Calculated properties

[HSE06 on r2SCAN+rVV10 geometries] free-standing (111) slab of monoclinic (P21/c) Hf0.5Zr0.5O2 with 4 cation layers, Hf and Zr in alternate planes, bare (remark: not checked against measurements; the k-mesh can miss a band edge): ionisation energy (mean of both faces) = 7.82 eV, electron affinity (mean of both faces) = 2.38 eV, computed band gap (counting any surface states) = 5.45 eV
[r2SCAN+rVV10] free-standing (110) slab of monoclinic (P21/c) ZrO2 with 5 cation layers, bare (remark: the same calculation in HSE06 missed its lab check; the k-mesh can miss a band edge): ionisation energy (from the bulk band edge, face with the higher vacuum level) = 6.17 eV, ionisation energy (from the bulk band edge, face with the lower vacuum level) = 6.14 eV
[one-shot HSE06 on r2SCAN+rVV10 orbitals and geometries] free-standing (001) slab of polar orthorhombic (Pca21) HfO2 with 6 cation layers, polar axis c, with 2 × (O added as a peroxide) on each face per 26 Å² cell, faces named by its polarization as cut (remark: not checked against measurements; the film left that phase as it relaxed, and what it became depends on the search; the k-mesh can miss a band edge): ionisation energy (polarization's positive face) = 8.58 eV, ionisation energy (polarization's negative face) = 8.57 eV, electron affinity (polarization's positive face) = 3.73 eV, electron affinity (polarization's negative face) = 3.73 eV, computed band gap (counting any surface states) = 4.84 eV